Calculated properties

1. Ga$_8$P$_3$As$_2$Sb$_3$ (P3m1), substitutional Si on the Ga site (Si$_{Ga}$) (next to 1 P and 3 Sb), site fraction 1/24: HSE06 theoretical gap between filled and empty levels 0.000 eV
2. ZnCu$_2$SiSe$_2$Te$_2$ (C2), substitutional In on the Zn site (In$_{Zn}$), x_In = 25%: HSE06 theoretical gap between filled and empty levels 0.000 eV
3. BaMgTe2O7 (Ama2), La substituting for Ba, 1 in 4: PBEsol theoretical gap between filled and empty levels 0.000 eV
4. Hf4S5Se3 (P3m1), Sc substituting for Hf (site 2 of 4), 1 in 12: HSE06+D3(BJ) theoretical gap between filled and empty levels 0.000 eV
5. Sn$_6$SiGe$_7$ (R3m), substitutional Pb on the Sn site (Pb$_{Sn}$) (site 3 of 6), x_Pb = 5.56%: r2SCAN theoretical gap between filled and empty levels 0.000 eV
6. Sn2Ge6Se3Te5 (Pm), Ga substituting for Ge (site 3 of 6), 8.33% Ga: r2SCAN theoretical gap between filled and empty levels 0.000 eV
7. β-magnesium molybdate (C2/m), substitutional P on the Mg site (P$_{Mg}$) (site 1 of 2), x_P = 25%: PBEsol theoretical gap between filled and empty levels 0.153 eV
8. Al$_3$Ga$_3$PAs$_5$ (Pmm2), neutral P antisite on the Al site (P$_{Al}$) (site 1 of 2), 24 atoms/cell: SOGGA theoretical gap between filled and empty levels 0.000 eV